Computed values

Formula  Space group  Case  Method  Remark  Result
cubic aluminium  No. 225  Mo_Al + H_i defect complex, supercell of 108 sites, pair distance 1.77 Å, 3 shared host neighbours, H with 3 neighbouring Al  PBEsol on rescaled r2SCAN geometries  not checked against measurements  Eb (positive if bound) 0.094 eV
cubic molybdenum  No. 229  Mg_Mo + N_i defect complex, supercell of 108 sites, pair distance 3.51 Å, 2 shared host neighbours, N with 6 neighbouring Mo  DFT (r2SCAN)  not checked against measurements; the interaction reaches far, so further shells and periodic images may matter  Eb (positive if bound) 0.259 eV
hexagonal elemental ruthenium  No. 194  Cu-S complex formed by replacing two Ru atoms with one Cu and one S, 96-site supercell, 4.81 Å apart on lattice sites 4.27 Å apart, no shared host neighbours  RPBE on rescaled r2SCAN geometries  the same calculation in r2SCAN missed its lab check on indium's pairs in Cu and Ag  Eb (positive if bound) 0.037 eV
cubic copper  No. 225  Zr-Cl complex formed by replacing two Cu atoms with one Zr and one Cl, 108-atom host supercell  DFT (r2SCAN)  this method missed its lab check on indium's pairs in Cu and Ag  Eb of the most stable configuration found (Eb > 0 for attraction) 0.348 eV
orthorhombic nickel monosilicide  No. 62  H_i-O_Ni defect pair (O off-center), MnP structure type, 96 lattice sites, pair separation 2.02 Å, no common host nearest neighbours, H with 1 Ni and 2 Si nearest neighbours, O with 3 Si nearest neighbours  DFT (r2SCAN)  not checked against measurements; may include binding to the vacancy beside O  Eb (positive if bound) 0.447 eV